Calculated properties

SnZnCa (F-43m)
functional: PBEsol
density of states N(E) averaged over approximately EF ± 0.2 eV: 0.139 states/eV per atom
Hill shear modulus: 33.83 GPa
polycrystalline Young's modulus (Hill): 82.89 GPa
c11: 99.95 GPa
c12: 25.35 GPa
c44: 31.70 GPa

GaCuPd, (100) film, ≈8 Å thick, Cu → Ag substitution at the outermost Cu sites
functional: PBEsol
remark: doubtful
density of states N(E) averaged over approximately EF ± 0.2 eV: 0.470 states/eV per atom

Hf2IrSi2 (Immm), (100) surface, 5.6 Å film
functional: LDA
density of states N(E) averaged over approximately EF ± 0.2 eV: 0.654 states/eV per atom

Sn2Au3Pd4 (010) surface (C2/m), slab thickness = 4.1 Å
functional: WC
remark: doubtful
density of states N(E) averaged over approximately EF ± 0.2 eV: 0.446 states/eV per atom

InNiNb4C2 (P-6m2)
functional: SG4
density of states N(E) averaged over approximately EF ± 0.2 eV: 0.519 states/eV per atom

Al4Cr2Zr (I4/mmm)
functional: r2SCAN
density of states N(E) averaged over approximately EF ± 0.2 eV: 0.674 states/eV per atom

CuScB (100) surface (Cmcm), slab thickness = 6.8 Å
functional: r2SCAN
density of states N(E) averaged over approximately EF ± 0.2 eV: 0.635 states/eV per atom

InAu2Ni (100) surface (I4/mmm), slab thickness = 8.1 Å
functional: BEEF-vdW
remark: doubtful
density of states N(E) averaged over approximately EF ± 0.2 eV: 0.560 states/eV per atom

CuThPO (100) surface (P4/nmm), slab thickness = 3.9 Å
functional: PBEsol
density of states N(E) averaged over approximately EF ± 0.2 eV: 0.450 states/eV per atom

Al5Ni2Nb (I4/mmm)
functional: EV93
density of states N(E) averaged over approximately EF ± 0.2 eV: 0.290 states/eV per atom

CoFe6 (0001) surface (R-3m), slab thickness = 17.0 Å
functional: BEEF-vdW
density of states N(E) averaged over approximately EF ± 0.2 eV: 0.813 states/eV per atom
near-EF spin polarization: 4.38 %
maximum atom-resolved spin moment: 2.844 Bohr magnetons

NiAs-type titanium monoselenide (11-20) surface, slab thickness = 10.1 Å
functional: HSE06
density of states N(E) averaged over approximately EF ± 0.2 eV: 0.339 states/eV per atom

GaCu2LaGe (100) surface (P4/nmm), slab thickness = 6.3 Å
functional: HISS
remark: doubtful
density of states N(E) averaged over approximately EF ± 0.2 eV: 0.407 states/eV per atom

TaWS3Te (Cm)
functional: r2SCAN+D3(BJ)
density of states N(E) averaged over approximately EF ± 0.2 eV: 0.483 states/eV per atom

GaZnTi (11-20) surface (P63/mmc), slab thickness = 4.2 Å
functional: r2SCAN
density of states N(E) averaged over approximately EF ± 0.2 eV: 1.139 states/eV per atom

Pd3CuZn (Cmcm), (010) surface, 8.3 Å film
functional: GAM
density of states N(E) averaged over approximately EF ± 0.2 eV: 0.438 states/eV per atom